{"formula": "L12 AuPd3", "xc": "PET-OMat-S (machine-learned potential)", "remark": "without LO-TO splitting", "ω_max(Γ) [cm-1]": 194}
{"formula": "Cs2Ga2As2O", "sg": "C2/m, No. 12", "case": "+4.5% shear deformation between [100] and [010]", "xc": "r²SCAN", "remark": "without LO-TO splitting", "ω_max(Γ) [cm-1]": 638}
{"formula": "VNb2", "sg": "I4/mmm, No. 139", "xc": "HISS", "remark": "without LO-TO splitting", "ω_max(Γ) [cm-1]": 216}
{"formula": "Ti2RhPtPb2", "sg": "P-6m2", "xc": "r²SCAN", "remark": "without LO-TO splitting", "ω_max(Γ) [cm-1]": 195}